Simulation summary

When an ordered monolayer of the phosphonic acid C12H11O3P (R-PO(OH)2 → RPO3H* + ½ H2, R = biphenyl-4-yl) on bare Rh(111) substrate (1-molecule cell, 3.22 molecules/nm²) is calculated with r2SCAN+rVV10 on rev-vdW-DF2 geometries (remark: this kind of calculation missed its lab check; such changes were mostly too negative), the change in work function on coating is -1.28 eV.

When an ordered monolayer of the amine C4H11N (R-NH2 → RNH2*, R = butyl) on clean rutile SnO2(110) slab (2-molecule cell, 4.66 molecules/nm²) is calculated with rev-vdW-DF2 (remark: this kind of calculation missed its lab check; sensitive to the slab's thickness; such changes were mostly too negative; not every molecule is bonded to the surface), the change in work function on coating (the step in the vacuum level, with no band bending) is -2.16 eV.

When an ordered monolayer of the carboxylic acid C11H5F17O2 (R-COOH → RCOO* + H*, R = 1H,1H,2H,2H-perfluorodecyl, H* on a surface anion) on adsorbate-free monoclinic ZrO2(001) surface (2-molecule cell, 2.48 molecules/nm²) is calculated with optB88-vdW on rev-vdW-DF2 geometries (remark: this kind of calculation missed its lab check; such changes were mostly too negative; the surface may rebuild to a lower form; includes a rearrangement of the surface), the change in work function on coating (the step in the vacuum level, with no band bending) is -0.39 eV.

We ran BEEF-vdW on rev-vdW-DF2 geometries on an ordered monolayer of the alcohol C4H10O (R-OH → RO* + ½ H2, R = butyl) on bare Al(111) substrate (1-molecule cell, 4.84 molecules/nm²) (remark: this kind of calculation missed its lab check; such changes were mostly too negative; a thicker slab binds a little more weakly) and found that its change in work function on coating is -1.60 eV.

When an ordered monolayer of the thiol C11H24OS (R-SH → RS* + ½ H2, R = 11-hydroxyundecyl) on bare NiAl(110) (3.46 molecules per nm², 2 per cell) is calculated with optB88-vdW on rev-vdW-DF2 geometries (remark: this kind of calculation missed its lab check; such changes were mostly too negative; noisy by about 0.05 eV), the change in work function on coating is -1.45 eV.

When an ordered monolayer of the phosphonic acid C6H6F9O3P (R-PO(OH)2 → RPO3H* + H*, R = 1H,1H,2H,2H-perfluorohexyl, H* on a surface anion) on bare AlN(10-10) surface (1-molecule cell, 3.24 molecules/nm²) is calculated with BEEF-vdW on rev-vdW-DF2 geometries (remark: this kind of calculation missed its lab check; such changes were mostly too negative; protons moved, so the layer isn't quite the equation's product), the change in work function on coating (the step in the vacuum level, with no band bending) is 2.80 eV.